{"compound": "amorphous Ga-Zn-O with Ga:Zn = 2:1", "system": "Ga atom (bonded to 4 O; 3.50 Å from the defect) at an O vacancy (charge 0; the missing O was bonded to 2 Ga and 2 Zn; nearest metals Ga at 1.6 Å, Ga at 1.8 Å, Zn at 2.5 Å, Zn at 2.6 Å and Zn at 2.8 Å)", "method": "LAK on r2SCAN geometries", "remark": "such values missed their lab check; a learned potential made the glass", "⁷¹Ga quadrupole coupling constant (C_Q) [MHz]": 14.9}
{"compound": "amorphous In-Ga-O with In:Ga = 1:5", "system": "Ga atom (bonded to 4 O; 3.38 Å from the defect) at an O vacancy with two H 4.0 and 5.8 Å away (charge +2; as one H on metal and a hydroxyl; the missing O was bonded to 3 Ga; the metals nearest to the vacant site are Ga at 2.1 Å, Ga at 2.2 Å, Ga at 2.6 Å, Ga at 2.8 Å and Ga at 3.0 Å)", "method": "LAK on r2SCAN geometries", "remark": "such values missed their lab check; a learned potential made the glass; includes a lasting rearrangement of the glass", "⁷¹Ga quadrupole coupling constant (C_Q) [MHz]": 12.1}
{"compound": "amorphous Ga-Zn oxide (Ga:Zn = 1:1)", "system": "Ga atom (bonded to 4 O at 1.83 to 1.89 Å), defect-free, quenched sample 5", "method": "r²SCAN", "remark": "such values missed their lab check; a learned potential made the glass", "⁷¹Ga quadrupole coupling constant (C_Q) [MHz]": 22.9, "electric field gradient asymmetry parameter": 0.47}
{"compound": "amorphous Ga-Zn-O with Ga:Zn = 5:1", "system": "Ga atom (bonded to 4 O; 3.85 Å from the defect) at an O vacancy holding two H (charge +2; as one H on metal and a hydroxyl; the missing O was bonded to 2 Ga and 1 Zn; nearest metals Ga at 1.8 Å, Ga at 2.1 Å, Zn at 2.5 Å, Ga at 2.9 Å and Ga at 3.1 Å)", "method": "LAK on r2SCAN geometries", "remark": "such values missed their lab check; a learned potential made the glass", "⁷¹Ga quadrupole coupling constant (C_Q) [MHz]": 32.5}
{"compound": "amorphous InGaZnO4 quenched at 3 K/ps", "system": "Ga atom (neighbours O at 1.83, 1.86, 1.88 and 1.91 Å; nearest metal Ga at 2.84 Å; 2.13 Å from the defect) at an O vacancy (charge +2; the missing O was bonded to 1 Ga and 2 Zn; nearest metals Zn at 2.1 Å, Ga at 2.1 Å, Zn at 2.9 Å, In at 2.9 Å and Ga at 3.1 Å)", "method": "LAK on r2SCAN geometries", "remark": "such values missed their lab check; a learned potential made the glass; includes a lasting rearrangement of the glass", "⁷¹Ga quadrupole coupling constant (C_Q) [MHz]": 30.2, "electric field gradient asymmetry parameter": 0.42}
{"compound": "amorphous In-Ga-Zn oxide (In:Ga:Zn = 1:4:1)", "system": "Ga atom (bonded to 3 O and 1 H; to 4 O without the defect; 1.77 Å from the defect) at an O vacancy holding one H (charge +1; as H on metal; the missing O was bonded to 3 Ga; nearest metals Ga at 1.8 Å, Ga at 2.0 Å, Ga at 2.5 Å, Ga at 3.4 Å and In at 3.6 Å)", "method": "HSE06 on r2SCAN geometries", "remark": "such values missed their lab check; a learned potential made the glass", "⁷¹Ga quadrupole coupling constant (C_Q) [MHz]": 28.5}
{"compound": "amorphous indium gallium zinc oxide with an atomic ratio of In:Ga:Zn = 1:3:6", "system": "Ga atom (bonded to 4 O; 2.94 Å from the defect) at interstitial H (charge -1; as H on metal; nearest metals Zn at 1.6 Å, Zn at 1.8 Å, Zn at 2.6 Å, Ga at 2.9 Å and Ga at 3.4 Å)", "method": "r²SCAN", "remark": "such values missed their lab check; a learned potential made the glass; usually not the lowest form at this charge; includes a lasting rearrangement of the glass; the sign means little, as η is near 1", "⁷¹Ga quadrupole coupling constant (C_Q) [MHz]": 15.0, "electric field gradient asymmetry parameter": 0.90}
{"compound": "amorphous In-Ga oxide (In:Ga = 3:1)", "system": "Ga atom (bonded to 4 O; 2.90 Å from the defect) at interstitial H (charge -1; as H on metal; nearest metals Ga at 1.6 Å, Ga at 2.9 Å, In at 2.9 Å, In at 3.0 Å and Ga at 3.2 Å)", "method": "LAK on r2SCAN geometries", "remark": "such values missed their lab check; a learned potential made the glass; usually not the lowest form at this charge", "⁷¹Ga quadrupole coupling constant (C_Q) [MHz]": 15.6}
{"compound": "Ga2O3 (amorphous)", "system": "Ga atom (with a share of the trapped electrons; neighbours O at 1.86, 1.87, 2.03 and 2.28 Å; nearest metal Ga at 2.40 Å; 3.0 Å from the defect) at interstitial H (charge -1; as a hydroxyl; nearest metals Ga at 2.3 Å, Ga at 2.3 Å, Ga at 2.4 Å, Ga at 2.5 Å and Ga at 2.9 Å)", "method": "HSE06 on r2SCAN geometries", "remark": "such values missed their lab check; a learned potential made the glass; metals trap two of the electrons; includes a lasting rearrangement of the glass; the sign means little, as η is near 1", "⁷¹Ga quadrupole coupling constant (C_Q) [MHz]": 29.2, "electric field gradient asymmetry parameter": 0.89}
{"compound": "amorphous Ga-Zn-O with Ga:Zn = 1:5", "system": "Ga atom (bonded to 4 O; 3.57 Å from the defect) at an O vacancy holding one H (charge +1; as H on metal; the missing O was bonded to 1 Ga and 3 Zn; nearest metals Ga at 1.8 Å, Zn at 2.1 Å, Zn at 2.6 Å, Zn at 2.8 Å and Ga at 3.2 Å)", "method": "HSE06 on r2SCAN geometries", "remark": "such values missed their lab check; a learned potential made the glass; the sign means little, as η is near 1", "⁷¹Ga quadrupole coupling constant (C_Q) [MHz]": 13.1}
{"compound": "amorphous indium gallium zinc oxide with an atomic ratio of In:Ga:Zn = 2:1:3", "system": "Ga atom (bonded to 4 O at 1.81 to 1.86 Å), defect-free, melt-quenched sample 5", "method": "r²SCAN", "remark": "such values missed their lab check; a learned potential made the glass", "⁷¹Ga quadrupole coupling constant (C_Q) [MHz]": 18.5, "electric field gradient asymmetry parameter": 0.38}
{"compound": "amorphous In-Ga-O with In:Ga = 2:1", "system": "Ga atom (bonded to 4 O; 2.65 Å from the defect) at interstitial H (charge -1; as H on metal; nearest metals In at 1.7 Å, Ga at 2.6 Å, In at 2.8 Å, In at 3.0 Å and In at 3.4 Å)", "method": "LAK on r2SCAN geometries", "remark": "such values missed their lab check; a learned potential made the glass; usually not the lowest form at this charge; includes a lasting rearrangement of the glass", "⁷¹Ga quadrupole coupling constant (C_Q) [MHz]": 13.0}